formula & space group & case & functional & result \\
\hline
KNaCaSiS4 & P21212 & - & HSE06 & calculated smallest direct gap 4.46 eV; density ρ 2.28 g cm⁻³; energy relative to competing phases 17 meV/atom \\
Ni$_2$Si$_2$Y & No. 139 & spin-orbit: if heavy & r2SCAN & phonon-limited resistivity at 300 K along the most conductive direction (r2SCAN, with any spin-orbit correction) 11.84 μΩ cm; resistivity anisotropy ρ$_{max}$/ρ$_{min}$ (r2SCAN, with any spin-orbit correction) 1.77; phonon-limited resistivity at 77 K from the Ziman formula (r2SCAN, including any spin-orbit correction) 2.24 μΩ cm; d ln ρ$_e$-ph/dT at T = 300 K (r2SCAN, SOC-corrected where applicable) 0.380 % per K; Drude momentum relaxation time of electrons at 300 K in r2SCAN, with any spin-orbit coupling correction included 11.3 fs; bare plasma frequency from the r2SCAN functional, after any correction for spin-orbit effects 5.09 eV \\
Cs2PbGe & P-42c & - & r2SCAN & average volume per atom 46.1 Å3/atom \\
zinc-blende BeTe & - & - & HSEsol & net magnetization 0.00 Bohr magnetons per atom \\
Cu3Ga & P63/mmc & - & r2SCAN & net magnetization 0.00 Bohr magnetons per atom \\
CoGeTe & Pbca & (011) surface, no spin & r²SCAN+rVV10 & specific surface energy 1.31 J m⁻² \\
FeSc3O6 & Ia-3 & - & r²SCAN+U & average volume per atom 11.6 Å3/atom \\
ordered Ga$_{0.2}$Al$_{0.8}$Sb & No. 82 & - & r2SCAN & average volume per atom 29.3 Å3/atom \\